Simulation summary

Compound  Symmetry  Case  Method  Remark  Result
SnGeSi$_{2}$O$_{8}$  P1  -  DFT-PBEsol  -  elastic-constant Debye temperature T$_{D}$ 322.6 K
VNiSi  F$\bar{4}$3m  -  MACE-MPA-0 (machine-learned potential)  -  bulk modulus K 168 GPa
MoAlB MAB phase  -  (001) surface plane, thickness t = 6.2 Å  WC  -  electron work function 4.46 eV
Sb$_{2}$S$_{2}$Te  C2/m  -  PET-MAD-S 1.6+D3(BJ) (machine-learned potential)  -  average volume per atom 26.8 Å^3/atom
HfZrTi$_{4}$N$_{6}$  C2  -  MACE-MPA-0 (machine-learned potential)  -  bulk modulus K 251 GPa
SnGe$_{3}$S$_{2}$Se$_{6}$  -  nanosheet  hybrid DFT (HSE06)  -  calculated band gap 0.73 eV
CoNiSi4  R-3m  Cu substituting for Ni, 1 in 4  DFT-PBE  -  density of states within about 0.4 eV of the Fermi energy 0.195 states/eV per atom
WMoO4  Cmmm  (010) surface, 3.5 Å film  DFT-PBE  -  density of states within about 0.2 eV of the Fermi energy 0.758 states/eV per atom
ordered HfGe$_{0.5}$Si$_{1.5}$  C2  (100) surface plane, thickness t = 8.8 Å  DFT (r2SCAN)  -  density of states within about 0.2 eV of the Fermi energy 0.386 states/eV per atom
CoCu  P$\bar{6}$m2  (11$\bar{2}$0) surface plane, thickness t = 3.7 Å  PW91  -  density of states within about 0.2 eV of the Fermi energy 1.115 states/eV per atom; largest local magnetic moment (spin contribution) 1.988 μ_B
ordered AlP$_{0.8}$As$_{0.2}$  R3m  -  DFT (LDA)  without LO-TO splitting  maximum zone-center phonon frequency (no LO-TO splitting) 470 cm⁻¹
graphite (C)  P63/mmc  neutral C interstitial, 48-atom cell  vdW-DF-C09  doubtful  net μ$_{spin}$ per cell 0.249 μ_B; largest local magnetic moment (spin contribution) 0.023 μ_B
AgCu4Al5  Cm  (010) surface, 8.2 Å film  DFT-PBEsol  -  average nearest-neighbour interatomic distance 2.483 angstrom; slab thickness between the outermost nuclei 6.380 angstrom; shortest interatomic distance 2.398 angstrom
Hf2Ta2NbC5  Cm  Sc substituting for Ta (site 2 of 2), 1 in 6  DFT-PBE  doubtful: it relaxed to a cell whose proportions differ from the given one's by over 8%  density of states within about 0.4 eV of the Fermi energy 0.257 states/eV per atom
KYAl$_{8}$  C2/m  -  PET-OMat-S (machine-learned potential)  -  lowest q = 0 optical phonon frequency ν$_{opt}$ (minus sign if imaginary) 72.00 cm⁻¹
Ni  Fm-3m  (111) surface, 17.8 Å film  DFT-PBE  -  density of states within about 0.2 eV of the Fermi energy 1.663 states/eV per atom; spin polarization near the Fermi level -79.83 %; largest local magnetic moment (spin contribution) 0.658 μ_B